DFT results

r2SCAN+rVV10 gives H2O2 adsorbed on a free sheet of graphene (coverage 0.77 per nm², intact) an adsorbate charge state from Bader charge analysis (net charge, electron gain negative) of -0.02 e and a ΔWF on adsorption of 0.13 eV. HSE06 on r2SCAN+rVV10 geometries predicts that a free-standing (010) film of 6 cation layers cut from polar orthorhombic (Pca21) ZrO2 (polar axis c, with 1 HF taken up on each face per 27 Å² cell) (remark: not checked against measurements; sensitive to the arrangement of H) has a magnitude of the vacuum-level step across the film of 0.00 eV and a change in ionization potential relative to the bare film (from the bulk VBM, averaged over both surfaces) of 0.61 eV. RPBE + transition-state theory with r2SCAN vibrations gives Ni3Si in Pm-3m (Si-rich by 0.2 at.%) (remark: the same calculation in r2SCAN missed its lab check on diffusion in compounds; uses lower magnetic states in which it wasn't relaxed) an Ea of the formula-unit net-transport diffusivity (not tracer) at 300 °C of 1.98 eV, a base-10 logarithm of the diffusion coefficient for net transport of the compound as whole formula units, non-tracer, in cm²/s, at 100 °C of -29.3, a base-10 logarithm of the diffusion coefficient for net transport of the compound as whole formula units, non-tracer, in cm²/s, at 300 °C of -19.9 and a base-10 logarithm of the diffusion coefficient for net transport of the compound as whole formula units, non-tracer, in cm²/s, at 400 °C of -17.3. r2SCAN+rVV10 predicts that bis(cyclopentadienyl)cobalt adsorbed on a full inhibitor layer of acetylacetone (enol) (bound by Hacac → C5H7O2* + ½ H2; 2.7 per nm²), less one molecule per cell, on clean copper (111) surface (1.48 nm² surface unit cell) (remark: not checked against measurements) has a molecular adsorption energy (negative if bound) of -1.06 eV.